DFT results

DFT-PBEsol gives ordered Cd0.6Zn0.4Te0.6Se0.4 in Cm a volume of 29 Å³ per atom.